First-principles data

crystal  space group  system  theory  remark  result  measured
Hf2TiVMo8 intermetallic  P-4m2  -  PET-OMat-S (machine-learned potential)  -  compression modulus 199 GPa  -
CuSr2O2Br  R-3m  I-for-Br substitution (IBr), 1 in 4  AM05  -  computed largest Eg near the Fermi energy 2.398 eV; computed E_LUMO − E_HOMO 2.398 eV  -
TiCu2 intermetallic  Cmcm  (010) facet, 11.3 Å film  PBEsol  -  work function 4.59 eV  -
La2CoIr3 intermetallic  R-3m  -  HSE06  doubtful: the cells may be in different spin or electronic states, so their differences needn't come from the stated change  mixing energy relative to LaIr2 and LaCo2 in the Fd-3m structure 78.07 meV atom⁻¹  -
HgSr2AsSb  Cmc21  (100) facet, 6.9 Å film  PBEsol  -  electron affinity χ 3.06 eV  -
wurtzite magnesium telluride  -  -  HSE06  -  computed largest Eg near the Fermi energy 3.353 eV; computed E_LUMO − E_HOMO 3.353 eV  band gap = 3.49 eV (β, wurtzite, direct)
RuAl8 intermetallic  I4/mmm  (101) facet, 14.2 Å film  PBEsol  -  work function 4.24 eV  -
Ag5InSn intermetallic  P4/mmm  neutral antisite Sn on the Ag sublattice (SnAg) (12-fold site), 28-atom cell, from the pure elements  LDA  doubtful: it includes the strain energy of another functional's geometry  ΔEf 0.25 eV  -
BaMg11Zn  C2/m  -  HSE06  -  density of states within about 0.4 eV of the Fermi energy 0.390 states/eV per atom  -
Sr4Mg5La intermetallic  P4/mmm  (110) facet, 11.5 Å film  r2SCAN+SOC  -  density of states within about 0.2 eV of the Fermi energy 1.050 states/eV per atom  -
Ta4TiWMo10 intermetallic  Cmmm  -  TM  -  density of states within about 0.4 eV of the Fermi energy 0.605 states/eV per atom; mixing energy relative to Ta2TiMo5 and Ta2WMo5 in the I4/mmm structure -5.787 meV atom⁻¹  -
InGeS3  P-31m  2D form, 1 layer  HISS  -  ionisation energy 7.24 eV  -
CsCl-type neptunium arsenide  Pm-3m  (110) facet, 7.3 Å film  PBEsol  -  total magnetic moment per atom 2.01 Bohr magnetons per atom  -
MgCuAgTiS4  I-4  -  r2SCAN  -  hole effective mass mh* harmonically averaged over directions 1.347 m₀; shear modulus (VRH average) 17.40 GPa; modulus of elasticity (Hill average) 48.16 GPa; C11 86.01 GPa; C12 59.07 GPa; C13 62.51 GPa  -
WCoPt2  I4/mmm  (100) surface, 5.7 Å film  PBEsol  -  total magnetic moment per atom 0.42 Bohr magnetons per atom  -
PbLi2GeS3Se  Cm  -  PBEsol  -  ΔEf -0.81 eV per atom  -